{"formula": "the reaction Ti(NH3)Cl* → Ti(NH2)Cl* + H* on N/Ti-terminated TiN(100)", "xc": "rev-vdW-DF2", "nitrogen-hydrogen distance in the activated complex (bond being broken) [Å]": 1.35, "magnitude of the imaginary vibrational wavenumber at the saddle point, slab kept rigid [cm^-1]": 1375, "net Bader charge on the adsorbate in the activated complex [e]": 0.22, "ΔE_ZPE‡ for the forward reaction [eV]": -0.13}
{"formula": "elementary step Mo(NH)Br2* → MoNBr2* + H* on β-Mo2N(001) (Mo/N termination)", "xc": "rev-vdW-DF2", "remark": "a lower path, on which other bonds change too, may exist", "nitrogen-hydrogen distance in the activated complex (bond being broken) [Å]": 1.47, "magnitude of the imaginary vibrational wavenumber at the saddle point, slab kept rigid [cm^-1]": 1204, "net Bader charge on the adsorbate in the activated complex [e]": -1.25, "ΔE_ZPE‡ for the forward reaction [eV]": -0.18}
{"formula": "the reaction NH2* → NH* + H* on Ni(111)", "xc": "rev-vdW-DF2", "nitrogen-hydrogen distance in the activated complex (bond being broken) [Å]": 1.36, "magnitude of the imaginary vibrational wavenumber at the saddle point, slab kept rigid [cm^-1]": 1039, "net Bader charge on the adsorbate in the activated complex [e]": -0.52, "ΔE_ZPE‡ for the forward reaction [eV]": -0.21}
{"formula": "decomposition of adsorbed Ta(NH3)Br4 to adsorbed Ta(NH2)Br4 and adsorbed H on the nitrogen-terminated (10-11) face of ε-TaN", "xc": "rev-vdW-DF2", "remark": "a reactant or product has no intact minimum", "nitrogen-hydrogen distance in the activated complex (bond being broken) [Å]": 1.33, "magnitude of the imaginary vibrational wavenumber at the saddle point, slab kept rigid [cm^-1]": 1303, "net Bader charge on the adsorbate in the activated complex [e]": -0.66, "ΔE_ZPE‡ for the forward reaction [eV]": -0.20}